DFT results

Task: estimate the PBEsol ΔSCF on r²SCAN geometries result for an O atom (bonded to 1 Ti at 1.81 Å and 1 Hf at 1.97 Å with an angle of 122°; 2.5 Å from the defect's centre; 1.9 Å into the monoclinic HfO2(010) from the electrode's outer plane) at interstitial F (2.6 Å into the monoclinic HfO2(010) from the electrode's outer plane) in a stack of TiN(001)/m-HfO2(010)/TiN(001) (+3.7 O/nm²) (remark: atoms' shifts narrowly missed their lab check; one small model of the interface; includes a wider rearrangement of the stack; the shift's zero is unsure by a few tenths of an eV).
Answer: core-level O 1s binding-energy shift (relative to the mean line 3 to 5.5 Å from the metal in the monoclinic HfO2(010) without the defect) -1.02 eV, initial-state part of the O 1s shift (relative to the mean line 3 to 5.5 Å from the metal in the monoclinic HfO2(010) without the defect) -0.29 eV and final-state (screening) part of the O 1s shift (relative to the mean line 3 to 5.5 Å from the metal in the monoclinic HfO2(010) without the defect) -0.73 eV

Task: estimate the optB88-vdW//rev-vdW-DF2 result for SiHBr3(ads) → SiBr3(ads) + H(ads) on Si-terminated NbSi2(10-12) (remark: not checked against measurements).
Answer: reaction energy (each species adsorbed separately) -1.03 eV